DFT results

Crystal; Symmetry; Theory; Result
orthorhombic Sc3HfBi4 intermetallic; Cmmm, No. 65; r2SCAN+rVV10; ρλ along the worst axis 25.4 ×10⁻¹⁶ Ω m²
RuIr5Ga4; P4/mmm; DFT (r2SCAN); ρλ along the worst axis 10.8 ×10⁻¹⁶ Ω m²
orthorhombic Nd3Tl5 intermetallic; Cmcm, No. 63; DFT (r2SCAN); ρλ along the worst axis 33.1 ×10⁻¹⁶ Ω m²
orthorhombic Ta5Al2Sn intermetallic; Fmmm, No. 69; DFT (r2SCAN); ρλ along the worst axis 22.2 ×10⁻¹⁶ Ω m²
Ag5Al; Pmmn; DFT (r2SCAN); ρλ along the worst axis 11.4 ×10⁻¹⁶ Ω m²
rhombohedral Ba2LaPd9 intermetallic; R-3m, No. 166; DFT (r2SCAN); ρλ along the worst axis 52.0 ×10⁻¹⁶ Ω m²
hexagonal Y4C2BiSb; P-6m2, No. 187; DFT (r2SCAN); ρλ along the worst axis 327 ×10⁻¹⁶ Ω m²
Y2ZrInN; P4/mmm; DFT (r2SCAN); ρλ along the worst axis 23.0 ×10⁻¹⁶ Ω m²
NiAuSn4; P21/c; DFT (r2SCAN); ρλ along the worst axis 25.1 ×10⁻¹⁶ Ω m²
hexagonal Sc6CoAl2 intermetallic; P-62m, No. 189; DFT (r2SCAN); "ρλ along the worst axis 54.9 ×10⁻¹⁶ Ω m²; degree of spin polarization of the current 17 %"
tetragonal LaRhAuAl2 intermetallic; P4/nmm, No. 129; DFT (r2SCAN); ρλ along the worst axis 27.8 ×10⁻¹⁶ Ω m²
orthorhombic Ca3Pd2Sb2 (calcium palladium antimonide); Pbcm, No. 57; DFT (r2SCAN); ρλ along the worst axis 182 ×10⁻¹⁶ Ω m²
hexagonal La2NiGe3 (lanthanum nickel germanide); P6/mmm, No. 191; DFT (r2SCAN); ρλ along the worst axis 30.0 ×10⁻¹⁶ Ω m²
orthorhombic Ca5PdAu2 intermetallic; Pbam, No. 55; DFT (r2SCAN); ρλ along the worst axis 38.0 ×10⁻¹⁶ Ω m²
tetragonal Pt12AgSb3 (platinum silver antimonide); P4/mmm, No. 123; DFT (r2SCAN); ρλ along the worst axis 33.5 ×10⁻¹⁶ Ω m²
PuPd6Au; P4/mmm; DFT (r2SCAN); ρλ along the worst axis 22.2 ×10⁻¹⁶ Ω m²
tetragonal Cu5Au intermetallic; P4/mmm, No. 123; DFT (r2SCAN); ρλ along the worst axis 8.44 ×10⁻¹⁶ Ω m²
tetragonal CaTiIr2Ga intermetallic; I-4m2, No. 119; DFT (r2SCAN); ρλ along the worst axis 18.8 ×10⁻¹⁶ Ω m²
tetragonal Au4Sr2GeSb3; P-4m2, No. 115; r2SCAN+rVV10; ρλ along the worst axis 32.0 ×10⁻¹⁶ Ω m²
tetragonal Rb3AlF7 (rubidium aluminum fluoride); P4/mbm, No. 127; DFT (r2SCAN); "ρλ along the worst axis 257 ×10⁻¹⁶ Ω m²; degree of spin polarization of the current -100 %"
monoclinic ScW2Mn9 intermetallic; C2, No. 5; DFT (r2SCAN); ρλ along the worst axis 78.4 ×10⁻¹⁶ Ω m²
Pt3BBi; C2/m; DFT (r2SCAN); ρλ along the worst axis 16.8 ×10⁻¹⁶ Ω m²
tetragonal Ti5Ga11 intermetallic; P4mm, No. 99; DFT (r2SCAN); ρλ along the worst axis 65.8 ×10⁻¹⁶ Ω m²
tetragonal NbNi6In intermetallic; P4/mmm, No. 123; DFT (r2SCAN); ρλ along the worst axis 48.8 ×10⁻¹⁶ Ω m²
monoclinic Pt2B (platinum boride); P21/c, No. 14; DFT (r2SCAN); ρλ along the worst axis 13.5 ×10⁻¹⁶ Ω m²
AgZr4S8; R-3m; DFT (r2SCAN); ρλ along the worst axis 208 ×10⁻¹⁶ Ω m²
A-site-ordered Mn2YBaO6; C2/m, No. 12; r2SCAN+U; "ρλ along the worst axis 34.3 ×10⁻¹⁶ Ω m²; degree of spin polarization of the current 100 %"
hexagonal YZrB4 (yttrium zirconium boride); P6/mmm, No. 191; DFT (r2SCAN); ρλ along the worst axis 15.6 ×10⁻¹⁶ Ω m²
tetragonal Mg5Au4Zn4 intermetallic; I4/m, No. 87; DFT (r2SCAN); ρλ along the worst axis 18.4 ×10⁻¹⁶ Ω m²
CaAlC; R-3m; r2SCAN+rVV10; ρλ along the worst axis 158 ×10⁻¹⁶ Ω m²
monoclinic Ba2Zn2In intermetallic; C2/m, No. 12; DFT (r2SCAN); ρλ along the worst axis 34.7 ×10⁻¹⁶ Ω m²
Sc2NbSi2; P4/mbm; DFT (r2SCAN); ρλ along the worst axis 70.0 ×10⁻¹⁶ Ω m²